| crystal | symmetry | case | theory | average Rh 3d5/2 binding energy (core-hole method) [eV] | maximum Rh 3d5/2 BE difference between sites [eV] |
|---|---|---|---|---|---|
| cubic CaRh intermetallic | Pm-3m, No. 221 | element: Rh | r²SCAN, with a core hole | 305.75 | 0.00 |
| tetragonal ThRhP (thorium rhodium phosphide) | I41md, No. 109 | element: Rh | r²SCAN, with a core hole | 307.11 | 0.00 |
| B2 RhAl | Pm-3m | element: Rh | r²SCAN, with a core hole | 307.69 | 0.00 |
| tetragonal KRh2P2 (potassium rhodium phosphide) | I4/mmm, No. 139 | - | r²SCAN, with a core hole | 308.16 | 0.00 |
| CsRh2As2 | I4/mmm | - | r²SCAN, with a core hole | 307.68 | 0.00 |